At the GGA-PBEsol level, ZnCu2GeTe4 [I-42m, #121] (+1.5% uniaxial strain along [001]) shows a volume per atom of 27 Å³/atom. According to rigid-ion Morse (force field), Ca2SnO4 [Pbam] (-1.5% uniaxial strain along [001], other dimensions held) has an E_strained − E_unstrained of 2.405 meV/atom and a uniaxial tensile stress (negative in compression) of -3.949 GPa. At the GGA-PBE level, Co3PtPd2O6 [C2/m, #12] (at 10 GPa) shows a computed bandgap of 0.0 eV. At the GGA-PBEsol level, CuIrF8 [Imm2, #44] (-2.25% uniaxial strain along [100], other dimensions held) shows a nearest-neighbor distance averaged over all atoms of 1.838 Å, a shortest Ir–neighbor distance in the first coordination shell of 1.860 Å and a longest Ir bond length in the first coordination shell of 1.920 Å. According to GGA-PBE, full-Heusler AlFe2Ta has a formation energy of -0.4 eV per atom. According to GGA-PBE, Ti3WSi3Ge [Pm, #6] (-1.2% biaxial strain in the (001) plane) has a volume per atom of 15 Å³/atom. According to RPBE, ZrTi3N4 [Pm-3m] (-1% uniaxial strain along [001]) has a computed bandgap of 0.0 eV. According to PBE+U, cubic TiBaO3 (-1.2% biaxial strain in the (111) plane) has an E_strained − E_unstrained of 4.640 meV/atom and a mean biaxial stress (tension positive) of -4.492 GPa.